| Compound | Symmetry | Case | Theory | Remark | Result |
|---|---|---|---|---|---|
| Ta(NtBu)(NEt2)3 adsorbed on hydroxylated wurtzite ZnO(0001), with 5.6 bridging OH per nm² | - | coverage 0.69 per nm², intact | rev-vdW-DF2//r²SCAN+rVV10 | not checked against measurements; partly dissociated, with a bond stretched by over 18%; the slab has an unscreened polarization field; a bond of the surface opens | energy of adsorption, negative when adsorption is favorable -1.76 eV |
| Ga_Si defect near the interface of SiO2 with the polar faces of GaN | - | 2.5 Å into the amorphous SiO2 from interface 1, the Ga face, (0001), of GaN against SiO2, at a site bonded to 4 O | TASK | one site in one model; shallow levels aren't counted | stable charge from the valence band maximum to the conduction band minimum of GaN -1 e |
| α-cristobalite SiO2(101) slab terminated by 4.9 single Si–OH groups per nm² of surface | - | etch step (*O)SiF2(CH3) + H2O(g) → *OH + SiF2(CH3)(OH)(g) (H2O breaking the last Si-O back bond), 1.63 nm² cell | HSE06-D3(BJ)//r²SCAN+rVV10 | - | lowest unoccupied eigenvalue of the reacted slab, referenced to the vacuum level, with no gas-phase products present -1.45 eV |
| N diffusion along the coincidence interface of Cu(111) with Ta-terminated trigonal Ta2N(0001) | - | matched at 13:9 surface cells, rotated by 13.9°, Ta2N strained by -1.2% and -1.2% | PBEsol | the same calculation in r2SCAN missed its lab check; an idealized interface; some host atoms leave their sites in the lowest form; may depend on the cell's width | nitrogen interstitial migration energy in the [-101] direction 1.25 eV; nitrogen interstitial migration energy in the [1-21] direction 1.25 eV |
| H interstitial in low-density amorphous InGaZnO4 (5.53 g/cm³) | - | 168-atom sample no. 6 | r²SCAN + transition-state theory | a learned potential made the glass; the activation energy is too high, to judge by measurements | log10 of the diffusion pre-exponential factor D0 in cm²/s, charge state +1, 100 to 400 °C -2.7 |
| the gas-phase protolysis MoH2(EtCp)2 + HI → MoH(EtCp)2I + H2 | - | - | PW6B95-D3(BJ)//ωB97X-D3(BJ) | the same calculation in ωB97M-V missed its lab check on transition metals' reaction enthalpies | enthalpy change of the reaction at 298 K -91.7 kJ mol⁻¹ |
| clean InP(110) surface | - | Zn atom (in C2H5Zn; bonded to C, and to P of the surface) of the adsorbed product of the step ZnEt2 → ZnEt* + Et*, coverage 0.68 per nm² | HSE06 ΔSCF on r²SCAN+rVV10 geometries | not checked against measurements; the product may have lower forms | Zn 2p3/2 binding-energy shift from the gas-phase ZnEt2 reference (Zn bonded to 2 C) -0.89 eV |
| 4H-SiC(0001) surface with each topmost Si atom terminated by one H atom | - | etch step (*C)3Si• + SF6(g) → (*C)3SiF + SF5(g) (the dangling bond taking F from SF6), 0.98 nm² cell | transition-state theory on RPBE//r²SCAN+rVV10 | r2SCAN+rVV10 missed its lab check on barriers; on the hexagonally stacked one of this polytype's two terraces; semilocal DFT tends to lower or remove radicals' barriers | log10(r/s⁻¹) for barrier crossing per vacant site from the gas at 1 Torr and 25 °C 0.8; log10(r/s⁻¹) for barrier crossing per vacant site from the gas at 1 Torr and 250 °C 2.0; log10(r/s⁻¹) for barrier crossing per vacant site from the gas at 1 Torr and 600 °C 2.9 |
| a-InZnO (In:Zn = 2:1) | - | O atom (bonded to 3 In; 2.64 Å from the defect) at an O vacancy holding two H (charge 0; as two H on metals; the missing O was bonded to 4 In; nearest metals In at 1.7 Å, In at 2.4 Å, In at 2.4 Å, In at 2.8 Å and Zn at 3.7 Å) | HSE06 on r²SCAN geometries | such values missed their lab check; a learned potential made the glass; includes a lasting rearrangement of the glass | ¹⁷O quadrupolar coupling constant C_Q 4.52 MHz |
| insertion SiBr4(g) + SiHCl(g) → SiHBrClSiBr3(g) | - | - | r²SCAN-D4//ωB97X-D3(BJ) | the same calculation in ωB97M-V missed its lab check on activation energies | enthalpy barrier at 298 K with respect to the free reactants on the singlet potential energy surface -12.9 kJ mol⁻¹ |
| NiSi | Pnma | interstitial Br, Br takes a site of Si and pushes that atom out, under 1 bar each of HBr and H2, if no compound forms | r2SCAN | not checked against measurements; the small cell strains the interstitial, raising its energy | base-10 logarithm of the solid solubility of bromine at 100 °C in atoms per matrix atom -87.0; base-10 logarithm of the solid solubility of bromine at 400 °C in atoms per matrix atom -50.6; base-10 logarithm of the solid solubility of bromine at 800 °C in atoms per matrix atom -33.6 |
| reaction Al(CH3)I* → AlI* + CH3* on Al/Cu-terminated η2-CuAl(001) (axes b < c < a) | - | - | RPBE//rev-vdW-DF2 | - | energy barrier for the surface reaction from the adsorbed initial state 0.61 eV |